Task: estimate the r²SCAN result for Y2ScSe3 (space group Immm).
Answer: Y 4d partial density of states at the Fermi level per eV per Y atom 0.78, Sc 3d partial density of states at the Fermi level per eV per Sc atom 1.17 and Se 4p partial density of states at the Fermi level per eV per Se atom 0.073

Q: What does r²SCAN give for VPt3 (space group Pm-3m)?
A: The V 3d partial density of states at the Fermi level per eV per V atom is 1.50 and the Pt 5d partial density of states at the Fermi level per eV per Pt atom is 0.72.

Task: estimate the r2SCAN+rVV10 result for Ba12Rh5Ag (space group C2/m).
Answer: Ba 5d partial density of states at the Fermi level per eV per Ba atom 0.68, Rh 4d partial density of states at the Fermi level per eV per Rh atom 0.15 and Ag 4d partial density of states at the Fermi level per eV per Ag atom 0.011

Q: What does r²SCAN give for Ti3WN4 (space group Pm-3m)?
A: The Ti 3d partial density of states at the Fermi level per eV per Ti atom is 0.72, the W 5d partial density of states at the Fermi level per eV per W atom is 1.08 and the N 2p partial density of states at the Fermi level per eV per N atom is 0.15.

Q: What does r2SCAN+U give for Sr2MoO4 (space group Immm)?
A: The Sr 4d partial density of states at the Fermi level per eV per Sr atom is 0.015, the Mo 4d partial density of states at the Fermi level per eV per Mo atom is 0.42 and the O 2p partial density of states at the Fermi level per eV per O atom is 0.050.

Task: estimate the r2SCAN+rVV10 result for Y6InSi2Te3 (space group C2/m).
Answer: Y 4d partial density of states at the Fermi level per eV per Y atom 0.37, In 5s partial density of states at the Fermi level per eV per In atom 0.004, In 5p partial density of states at the Fermi level per eV per In atom 0.90, Si 3p partial density of states at the Fermi level per eV per Si atom 0.23, Te 5s partial density of states at the Fermi level per eV per Te atom 0.004 and Te 5p partial density of states at the Fermi level per eV per Te atom 0.079

Q: What does r²SCAN give for LuCuSb2 (space group P4/nmm)?
A: The Lu 5d partial density of states at the Fermi level per eV per Lu atom is 0.22, the Lu 4f partial density of states at the Fermi level per eV per Lu atom is 0.002, the Cu 3d partial density of states at the Fermi level per eV per Cu atom is 0.091, the Sb 5s partial density of states at the Fermi level per eV per Sb atom is 0.027 and the Sb 5p partial density of states at the Fermi level per eV per Sb atom is 0.35.

Task: estimate the r²SCAN result for CaPd4InSn2 (space group R-3m).
Answer: Ca 3d partial density of states at the Fermi level per eV per Ca atom 0.24, Pd 4d partial density of states at the Fermi level per eV per Pd atom 0.19, In 5s partial density of states at the Fermi level per eV per In atom 0.061, In 5p partial density of states at the Fermi level per eV per In atom 0.17, Sn 5s partial density of states at the Fermi level per eV per Sn atom 0.087 and Sn 5p partial density of states at the Fermi level per eV per Sn atom 0.46

Task: estimate the r²SCAN result for Tm2ReC2 (space group Pnma).
Answer: Tm 5d partial density of states at the Fermi level per eV per Tm atom 0.40, Re 5d partial density of states at the Fermi level per eV per Re atom 0.42 and C 2p partial density of states at the Fermi level per eV per C atom 0.13

Task: estimate the r²SCAN result for Ca6Sn2P (space group P-62m).
Answer: Ca 3d partial density of states at the Fermi level per eV per Ca atom 0.38, Sn 5s partial density of states at the Fermi level per eV per Sn atom 0.002, Sn 5p partial density of states at the Fermi level per eV per Sn atom 0.22 and P 3p partial density of states at the Fermi level per eV per P atom 0.041

Q: What does r²SCAN give for NiPd4In5 (space group P4/mmm)?
A: The Ni 3d partial density of states at the Fermi level per eV per Ni atom is 0.55, the Pd 4d partial density of states at the Fermi level per eV per Pd atom is 0.19, the In 5s partial density of states at the Fermi level per eV per In atom is 0.070 and the In 5p partial density of states at the Fermi level per eV per In atom is 0.28.

Q: What does r²SCAN give for Sc2Cu3Si (space group P6_3/mmc)?
A: The Sc 3d partial density of states at the Fermi level per eV per Sc atom is 0.91, the Cu 3d partial density of states at the Fermi level per eV per Cu atom is 0.10 and the Si 3p partial density of states at the Fermi level per eV per Si atom is 0.16.

Task: estimate the r²SCAN result for MgRh2PdB (space group P4/mmm).
Answer: Rh 4d partial density of states at the Fermi level per eV per Rh atom 1.10, Pd 4d partial density of states at the Fermi level per eV per Pd atom 0.52 and B 2p partial density of states at the Fermi level per eV per B atom 0.088

Task: estimate the r²SCAN result for NbCoRuAl (space group F-43m).
Answer: Nb 4d partial density of states at the Fermi level per eV per Nb atom 0.45, Co 3d partial density of states at the Fermi level per eV per Co atom 0.35, Ru 4d partial density of states at the Fermi level per eV per Ru atom 0.29 and Al 3p partial density of states at the Fermi level per eV per Al atom 0.19

Q: What does r²SCAN give for Ni5Pt4Cu4 (space group I4/m)?
A: The Ni 3d partial density of states at the Fermi level per eV per Ni atom is 1.49, the Pt 5d partial density of states at the Fermi level per eV per Pt atom is 0.53 and the Cu 3d partial density of states at the Fermi level per eV per Cu atom is 0.18.

Task: estimate the r2SCAN+rVV10 result for BaCuMnTe3 (space group Cmcm).
Answer: Ba 5d partial density of states at the Fermi level per eV per Ba atom 0.15, Cu 3d partial density of states at the Fermi level per eV per Cu atom 0.31, Mn 3d partial density of states at the Fermi level per eV per Mn atom 0.26, Te 5s partial density of states at the Fermi level per eV per Te atom 0.011 and Te 5p partial density of states at the Fermi level per eV per Te atom 0.68